gaseous MnCp(CO)2(NCMe), name: (acetonitrile)dicarbonyl(cyclopentadienyl)manganese by PBE0-D3(BJ)//ωB97X-D3(BJ) (remark: not checked against measurements) => vertical ionization energy 6.36 eV, anion vertical detachment energy (the anion is in loosely held pieces) 2.11 eV